DFT results

clean Ru(0001), reaction [C4H9O3Si]H* + RuO4 → [C4H9O3Si]RuO3(OH)* at a full inhibitor layer of butyltrihydroxysilane (bound by Si(nBu)(OH)3 → SiC4H11O3* + ½ H2; 5.1 per nm²), less one molecule per cell,, 1.57 nm² cell; r²SCAN+rVV10 (remark: not checked against measurements; other bonds change too; the reference layer relaxed to a lower form); reaction energy with the products still adsorbed, referenced to the separated reactants: -5.00 eV
a-SiO2 slab with 4.1 surface OH per nm², reaction O-[C3H9Si]* + NiCp2 → O-Ni(C5H5)* + [C3H9Si]C5H5 (NiCp2 = bis(cyclopentadienyl)nickel) at a full inhibitor layer of (dimethylamino)trimethylsilane (bound by SiMe3(NMe2) + H* → SiC3H9* + C2H7N; 2.8 per nm²), less one molecule per cell,, 1.45 nm² cell; ωB97M-V//r²SCAN+rVV10 (remark: not checked against measurements; includes a rearrangement of the surface; one patch of a glass that a learned potential made; the slab has a lower form); reaction energy from the separated reactants to the separated products: 1.74 eV
a-HfO2 slab with 6.7 surface OH per nm², reaction HfCl4 → HfCl3* + Cl* at a full inhibitor layer of butanoic acid (bound by nPrCOOH + OH* → C4H7O2* + H2O; 5.0 per nm²), 1.19 nm² cell; HSE06-D3(BJ)//r²SCAN+rVV10 (remark: not checked against measurements; in the adsorbed product the ligand only bridges to the surface; one patch of a glass that a learned potential made; other bonds change too; the inhibitors move aside, over an unknown barrier); reaction energy with the products still adsorbed, referenced to the separated reactants: -0.85 eV
bare TiN(100), reaction Ru(tmm)(CO)3 → Ru(tmm)(CO)2* + CO* (Ru(tmm)(CO)3 = tricarbonyl(trimethylenemethane)ruthenium) at a full inhibitor layer of imidazole (bound by imidazole → C3H3N2* + ½ H2; 3.9 per nm²), less one molecule per cell,, 1.78 nm² cell; rev-vdW-DF2//r²SCAN+rVV10 (remark: not checked against measurements; the inhibitors move aside, over an unknown barrier); reaction energy with the products still adsorbed, referenced to the separated reactants: -0.76 eV
Mo native oxide, modeled as a-MoO3 with 4.1 OH/nm², reaction C5H5N* + H2O → C5H5NO + 2 H* at a full inhibitor layer of pyridine (bound by pyridine → C5H4N* + H*; 2.0 per nm²), 1.46 nm² cell; optB88-vdW//r²SCAN+rVV10 (remark: r2SCAN+rVV10 missed its lab check on layers' densities and losses; its electronic state is in doubt; one patch of a glass that a learned potential made); reaction energy from the separated reactants to the separated products: 0.92 eV